At the HSE06 hybrid DFT level, hexagonal AlNaNH (No. 186) shows a theoretical band gap of 4.56 eV.
At the B3LYP level, RbTaO3 (Cmmm) shows a theoretical band gap of 3.95 eV.
According to PET-MAD-S 1.6 (machine-learned potential), cubic BaSiF6 (No. 225) has a formation energy of -3.77 eV per atom. Measurements on BaSiF6 (R-3m) find a formation enthalpy of -2952 kJ/mol.
At the r2SCAN+SOC level, trigonal V4CN (No. 164) shows a density of states within about 0.2 eV of the Fermi level of 0.552 states/eV per atom.
According to PET-OMAD-S+D3(BJ) (machine-learned potential), rhombohedral ordered Cd0.6Zn0.4S0.2Te0.8 (No. 160) has an elastic constant C44 of 13.15 GPa, a Poisson's ratio (Hill average) of 0.360, a longitudinal speed of sound in a polycrystal of 3.501 km/s, a transverse speed of sound in a polycrystal of 1.637 km/s and an elastic Debye temperature of 179.4 K.
At the HSE06 hybrid DFT level, tetragonal AuAgPt2Zr8 (No. 139) (-2.4% isotropic strain within the (100) plane) shows a density of states within about 0.4 eV of the Fermi level of 0.458 states/eV per atom, an energy relative to the unstrained cell of 14.26 meV/atom and a mean in-plane stress, positive in tension of -4.713 GPa.
According to LDA+SOC, Sn3Ge3Pb4 (R3m) has a theoretical band gap of 0.00 eV.
According to r2SCAN+D3(BJ), 3R-MoSe2 (No. 160) (under uniaxial strain of -0.8% in the [0001] direction) has an energy relative to the unstrained cell of 0.284 meV/atom and a uniaxial stress, positive in tension of -0.391 GPa.
At the r2SCAN+SOC level, rhombohedral Lu2AsBi (No. 166) shows a volume of 25.9 Å³ per atom.
At the MACE-MPA-0 (machine-learned potential) level, hexagonal Zn2Ni3Y (No. 191) shows a volume of 14.8 Å³ per atom.
At the HSE06 hybrid DFT level, trigonal Nb2TaSi3C6 (No. 156) (same cell size and shape as TaTi2Si3C6) shows a density of states within about 0.4 eV of the Fermi level of 0.227 states/eV per atom.
At the HSE06 hybrid DFT level, tetragonal GaAg2ZnBa (No. 107) shows a volume of 24.0 Å³ per atom.
According to MACE-MPA-0 (machine-learned potential), Mg3HgSSe3 (Amm2) has a bulk modulus of 47 GPa.
According to AM05, PdNi2InSb (P3m1) has a lowest optical phonon at the zone centre (negative if imaginary) of 91.16 cm⁻¹.
According to HSE06 hybrid DFT, orthorhombic NiCuPt10 (No. 44) has a net magnetic moment of 0.49 μB per atom.
At the HSE06 hybrid DFT level, tetragonal Tl3MgBa (No. 119) shows a formation energy of -0.30 eV per atom.
According to HISS, tetragonal SnPt2TiCa (No. 119) (same cell size and shape as CaTiPt2Al) has a density of states within about 0.2 eV of the Fermi level of 0.501 states/eV per atom.
According to r2SCAN+D3(BJ), tetragonal Cd2OTe (No. 122) has a volume of 23.4 Å³ per atom.
According to r2SCAN meta-GGA, orthorhombic ordered Ba0.75Sr0.25PtNi (No. 25) has a formation energy of -0.41 eV per atom.
According to SevenNet-l3i5 (machine-learned potential), monoclinic ordered Mg0.4Cd0.2Hg0.2Zn0.2Te (No. 8) has a shear modulus (Hill average) of 13.06 GPa, a Young's modulus (Hill average) of 34.81 GPa, a Poisson's ratio (Hill average) of 0.333, a longitudinal speed of sound in a polycrystal of 3.186 km/s, a transverse speed of sound in a polycrystal of 1.593 km/s and an elastic Debye temperature of 163.6 K.
At the rev-vdW-DF2 level, trigonal Hf3Se4Te2 (No. 164) shows a volume of 26.5 Å³ per atom.
According to DFT-LDA, orthorhombic ordered Sb1.5P0.5As2Ga (No. 44) (remark: doubtful: it includes the strain energy of another functional's geometry) has a formation energy of 0.12 eV per atom.
According to r2SCAN+rVV10+SOC, trigonal AlGa2BP4 (No. 156) has a volume of 18.1 Å³ per atom.
At the HSE12s level, CaAuZn2Sn (I4mm) shows a volume of 22.0 Å³ per atom.
According to r2SCAN meta-GGA, K2Ca2SbAs (P4mm) (remark: doubtful) has a hole mass (harmonic mean over directions) of 3.485 m_e.
According to PET-OMAD-S (machine-learned potential), rhombohedral SnPdTe2 (No. 166) has a volume of 24.9 Å³ per atom.
According to PET-OMat-S (machine-learned potential), Ti6RuTe2 (P-62m) has a lowest optical phonon at the zone centre (negative if imaginary) of 81.34 cm⁻¹.
At the DFT (PBEsol) level, tetragonal Zn3Hf (No. 123) (remark: without LO-TO splitting) shows a highest zone-center phonon frequency of 195 cm⁻¹.
According to SevenNet-0 (machine-learned potential), chalcopyrite CdGeAs2 (No. 122) has a lowest optical phonon at the zone centre (negative if imaginary) of 35.98 cm⁻¹.
At the BEEF-vdW level, hexagonal ZnSrSi (No. 194) shows a lowest optical phonon at the zone centre (negative if imaginary) of 87.79 cm⁻¹.
At the DFT (PBEsol) level, SrSn4Se2S3 (Imm2) shows a theoretical band gap of 0.00 eV.
At the r2SCANh level, Ag2AlGaSSe3 (P1) shows a theoretical smallest direct gap of 2.134 eV.